First-principles data

Formula & Symmetry & Functional & Result \\
\hline
Ni3PtCuCo2 & P-1 & PBEsol & mean distance from Cu to its 12 nearest neighbours 2.510 Å \\
Ni5Cu3Ru & Imm2 & r²SCAN & mean distance from Cu to its 12 nearest neighbours 2.520 Å \\
Cu2Ag2Al3 & P1 & r²SCAN & mean distance from Cu to its 12 nearest neighbours 2.741 Å \\
Pt3CuNi4Co2 & C2 & r²SCAN & mean distance from Cu to its 12 nearest neighbours 2.582 Å; mean distance from Pt to its 12 nearest neighbours 2.605 Å \\